formula & case & theory & remark & result \\
\hline
amorphous InGaZnO4 of low density (5.53 g/cm³) & O atom (bonded to 1 In and 2 Ga at 1.86 to 2.13 Å), defect-free, quenched sample 4 & HSE06 on r2SCAN geometries & such values missed their lab check; a learned potential made the glass & ¹⁷O C_Q 6.62 MHz \\
amorphous 2:2:1 indium-gallium-zinc oxide & O atom (bonded to 3 Ga; 3.24 Å from the defect) at interstitial H (charge -1; as a hydroxyl; nearest metals Zn at 2.4 Å, Ga at 2.5 Å, In at 2.5 Å, In at 3.0 Å and Ga at 3.2 Å) & LAK on r2SCAN geometries & such values missed their lab check; a learned potential made the glass; it may ionize in a larger cell; metals trap two of the electrons, and in HSE06 such forms are almost never as stable as charge +1 & ¹⁷O C_Q 5.45 MHz \\
amorphous In-Ga-Zn oxide (In:Ga:Zn = 1:1:2) & O atom (bonded to 2 In and 2 Zn; 2.51 Å from the defect) at an O vacancy (charge +2; the missing O was bonded to 1 In and 3 Zn; nearest metals Zn at 2.0 Å, Zn at 2.0 Å, Zn at 2.3 Å, In at 2.4 Å and In at 3.3 Å) & HSE06 on r2SCAN geometries & such values missed their lab check; a learned potential made the glass; includes a lasting rearrangement of the glass & ¹⁷O C_Q 1.98 MHz \\
amorphous 1:1:4 indium-gallium-zinc oxide & O atom (bonded to 1 Ga and 3 Zn; 3.12 Å from the defect) at an O vacancy holding one H (charge -1; as H on metal; the missing O was bonded to 1 In, 1 Ga and 1 Zn; nearest metals Ga at 2.0 Å, In at 2.1 Å, Zn at 2.4 Å, In at 3.2 Å and Zn at 3.5 Å) & r²SCAN & such values missed their lab check; a learned potential made the glass; it may ionize in a larger cell; metals trap two of the electrons, and in HSE06 such forms are almost never as stable as charge +1 & ¹⁷O C_Q -2.57 MHz; asymmetry parameter η of the electric field gradient tensor 0.47 \\
amorphous 1:3:2 indium-gallium-zinc oxide & O atom (bonded to 2 Ga and 2 Zn; 3.84 Å from the defect) at an O vacancy holding one H (charge +1; as H on metal; the missing O was bonded to 2 In, 1 Ga and 1 Zn; nearest metals In at 2.1 Å, In at 2.2 Å, Ga at 2.2 Å, Zn at 2.6 Å and Zn at 3.6 Å) & r²SCAN & such values missed their lab check; a learned potential made the glass & ¹⁷O C_Q -2.87 MHz; asymmetry parameter η of the electric field gradient tensor 0.57 \\
amorphous 4:2:3 indium-gallium-zinc oxide & O atom (bonded to 1 In, 1 Ga and 2 Zn; to 1 Ga and 2 Zn without the defect; 3.51 Å from the defect) at an O vacancy holding two H (charge +2; as one H on metal and a hydroxyl; the missing O was bonded to 3 In; nearest metals In at 2.1 Å, In at 2.5 Å, Zn at 2.8 Å, In at 2.9 Å and Zn at 3.4 Å) & r²SCAN & such values missed their lab check; a learned potential made the glass & ¹⁷O C_Q -2.94 MHz; asymmetry parameter η of the electric field gradient tensor 0.75 \\
amorphous In-Ga-Zn oxide (In:Ga:Zn = 3:1:2) & O atom (bonded to 2 In, 1 Ga and 1 Zn; to 1 In, 1 Ga and 2 Zn without the defect; 2.93 Å from the defect) at an O vacancy (charge 0; the missing O was bonded to 2 In and 1 Ga; nearest metals In at 1.5 Å, In at 1.6 Å, Ga at 2.9 Å, Ga at 3.1 Å and In at 3.4 Å) & r²SCAN & such values missed their lab check; a learned potential made the glass; it may ionize in a larger cell; includes a lasting rearrangement of the glass & ¹⁷O C_Q -2.10 MHz; asymmetry parameter η of the electric field gradient tensor 0.29 \\
amorphous 3:2:1 indium-gallium-zinc oxide & O atom (bonded to 2 In and 1 Ga at 1.83 to 2.11 Å), melt-quench model no. 1, without defects & r²SCAN & such values missed their lab check; a learned potential made the glass; the sign means little, as η is near 1 & ¹⁷O C_Q -4.27 MHz; asymmetry parameter η of the electric field gradient tensor 0.92 \\
amorphous In-Zn oxide (In:Zn = 1:5) & O atom (of a hydroxyl; neighbours Zn at 1.96 Å (which has 4 O), Zn at 2.03 Å (4 O), In at 2.46 Å (4 O); H at 0.976 Å; 0.98 Å from the defect) at interstitial H (charge -1; as a hydroxyl; nearest metals Zn at 2.3 Å, Zn at 2.4 Å, Zn at 2.4 Å, Zn at 2.5 Å and In at 2.8 Å) & LAK on r2SCAN geometries & such values missed their lab check; a learned potential made the glass; it may ionize in a larger cell; metals trap two of the electrons, and in HSE06 such forms are almost never as stable as charge +1 & ¹⁷O C_Q -5.85 MHz; asymmetry parameter η of the electric field gradient tensor 0.67 \\
amorphous InZnO_x (In/Zn = 1/3) & O atom (bonded to 2 In and 2 Zn; 2.11 Å from the defect) at an O vacancy holding two H (charge +2; as one H on metal and a hydroxyl; the missing O was bonded to 1 In and 3 Zn; nearest metals Zn at 2.0 Å, Zn at 2.3 Å, Zn at 2.4 Å, In at 2.4 Å and Zn at 3.2 Å) & HSE06 on r2SCAN geometries & such values missed their lab check; a learned potential made the glass & ¹⁷O C_Q -1.24 MHz \\